1. SrBeSbH in P3m1: r2SCAN lattice constant a 4.238 Å, lattice constant c 4.931 Å, density 4.750 g/cm³, mean distance to the nearest neighbour 1.983 Å, mean distance from Sb to its 3 nearest neighbours 2.525 Å
2. Pd3Pt in Cmmm, orthorhombic: r2SCAN lattice constant a 5.527 Å, lattice constant b 7.848 Å, lattice constant c 2.762 Å, density 14.26 g/cm³, mean distance to the nearest neighbour 2.762 Å
3. InIrRhTi in I-4m2, tetragonal: r2SCAN lattice constant a 4.220 Å, lattice constant c 7.001 Å, density 12.20 g/cm³, mean distance to the nearest neighbour 2.741 Å
4. BrNTh in P4/nmm, tetragonal, -0.5% biaxial strain parallel to (001): r2SCAN lattice constant a 4.051 Å, lattice constant c 8.281 Å, density 7.965 g/cm³, mean distance to the nearest neighbour 2.671 Å, shortest distance from N to its first shell of neighbours 2.337 Å, longest distance from N to its first shell of neighbours 2.337 Å [experiment: unstrained BrNTh (PbFCl type, P4/nmm): a = 4.11, c = 7.468 Å]
5. yavapaiite-type GeO8P2Sr in C2/m, monoclinic, uniaxially strained by -1% along [010]: r2SCAN lattice constant a 7.886 Å, lattice constant b 5.040 Å, lattice constant c 7.372 Å, density 3.981 g/cm³, mean distance to the nearest neighbour 1.645 Å, shortest distance from Ge to its first shell of neighbours 1.829 Å
6. Cd3HgSSe3 in Amm2: HSE06 lattice constant a 4.308 Å, lattice constant b 8.611 Å, lattice constant c 12.16 Å, density 5.938 g/cm³, mean distance to the nearest neighbour 2.608 Å, mean distance from Cd to its 4 nearest neighbours 2.636 Å
7. L21 MnFe2Ga in Fm-3m: r2SCAN (remark: not the ground state) lattice constant a 5.834 Å, density 7.907 g/cm³, mean distance to the nearest neighbour 2.526 Å
8. Sc3S2 in R-3m: r2SCAN lattice constant a 3.593 Å, lattice constant c 26.30 Å, density 3.373 g/cm³, mean distance to the nearest neighbour 2.587 Å